DFT results

compound  symmetry  system  expt.  functional  remark  result
InAlN2  P3m1  -  Al0.5In0.5N (alloy, wurtzite, P63mc): optical gap = 2.56 eV (film, sputtered on sapphire, degenerate n-type 10^20-10^21 cm-3, Burstein-Moss shifted)  DFT (LDA)  -  theoretical minimum vertical band gap 0.953 eV
Li2AgSn  Fm-3m  cell parameters taken from Rh2AgSn  -  r2SCAN-L  -  theoretical E_gap 0.00 eV
Ag4Zn2Al  I4/mmm  -  -  MACE-MPA-0 (machine-learned potential)  doubtful: it relaxed to a cell whose proportions differ from the given one's by over 8%  V/N 17.8 Å³/atom
CaMg4Ge3  P4/mmm  -  -  PET-OMAD-S (machine-learned potential)  -  E_form -0.37 eV/atom
h-BN-type magnesium monoxide  -  under 4 GPa pressure  MgO (magnesia, Fm-3m) at ambient pressure: density = 3.58 g/cm³  DFT (r2SCAN)  -  cell parameter a 3.447 Å; lattice constant c 4.141 Å; volumetric mass density 3.142 g/cm^3; mean nearest-neighbour distance 1.990 Å; shortest bond length from O to its first coordination sphere 1.990 Å; longest O–neighbour distance in the first coordination sphere 2.070 Å
Ta2V3Mn  R-3m  -  -  RPA@r2SCAN  -  E_form -0.25 eV/atom
Ti2PdSi2  Immm  -  -  HSE03  without LO-TO splitting  maximum zone-center phonon frequency (no LO-TO splitting) 504 cm^-1
BaPd2P2  I4/mmm  -  -  hybrid DFT (HSE06)  doubtful: it includes the strain energy of another functional's geometry  E_form -0.84 eV/atom
Al5N4As  Imm2  -  -  DFT (r2SCAN)  without LO-TO splitting  maximum zone-center phonon frequency (no LO-TO splitting) 759 cm^-1
MgZnGa  F-43m  -  -  hybrid DFT (HSE06)  -  E_form -0.04 eV/atom
Ti3S2Se4  P-3m1  -  -  r2SCAN+D3(BJ)  -  V/N 20.9 Å³/atom
LuTaO4  P2/c  -  -  hybrid DFT (HSE06)  -  softest optical mode frequency at q = 0 (negative if unstable) 84.43 cm^-1
PtAu  P4/nmm  -  -  DFT-PBEsol  -  density of states within about 0.2 eV of the Fermi energy 0.974 states/eV per atom; average v_F 3.841 10⁵ m/s; isotropically averaged Drude plasma energy 5.873 eV; in-plane Drude plasma frequency 6.340 eV; ħω_p,c 4.807 eV; ρ_0λ averaged over transport directions 7.922 10⁻¹⁶ Ω m²
V6TaMo  P4/mmm  -  -  PET-OMAD-S (machine-learned potential)  without LO-TO splitting  maximum zone-center phonon frequency (no LO-TO splitting) 278 cm^-1
PdRh2  I4/mmm  -  -  DFT (LDA)  -  ρλ perpendicular to the c-axis 3.594 10⁻¹⁶ Ω m²; ρ × λ parallel to the c axis 4.575 10⁻¹⁶ Ω m²
Er3InN  Pm-3m  -  -  DFT (r2SCAN)  -  density of states within about 0.2 eV of the Fermi energy 1.529 states/eV per atom; near-E_F spin polarization -84.56 %; maximum site-projected spin moment 2.736 Bohr magnetons
NaBC  P6_3/mmc  -  -  r2SCAN+D3(BJ)-ATM  -  softest optical mode frequency at q = 0 (negative if unstable) 165.0 cm^-1; mean electronic dielectric constant ε_∞ 7.780; static refractive index n(0) averaged over directions 2.789
Cs2SnCl4Br2  C2/m  -  -  DFT-PBEsol  -  V/N 32.6 Å³/atom
Mg3AlB8  P6/mmm  -  -  r2SCAN+rVV10  -  density of states within about 0.4 eV of the Fermi energy 0.181 states/eV per atom
Y2Co2Te  P-6m2  -  -  DFT-PBEsol  -  volumetric mass density 6.682 g/cm^3; mean nearest-neighbour distance 2.687 Å; cell parameter a 3.914 Å; lattice constant c 7.931 Å; average distance from the Co site to its 3 nearest neighbors 2.260 Å
Zr2InN  P6_3/mmc  -  -  PET-OMAD-S (machine-learned potential)  -  softest optical mode frequency at q = 0 (negative if unstable) 58.39 cm^-1
Zn4Ag3  I4/mmm  -  -  PET-OMat-S (machine-learned potential)  -  E_form -0.04 eV/atom
BaTiN2  P4/nmm  -  -  GAM  -  direction-averaged hole mass m_h (harmonic mean) 0.835 m₀; VRH shear modulus G 46.72 GPa; Hill Young's modulus E_H 120.0 GPa; single-crystal elastic constant C11 168.0 GPa; single-crystal elastic constant C12 111.9 GPa
In2Ni2Te  P-6m2  -  -  PET-OMat-S (machine-learned potential)  without LO-TO splitting  maximum zone-center phonon frequency (no LO-TO splitting) 281 cm^-1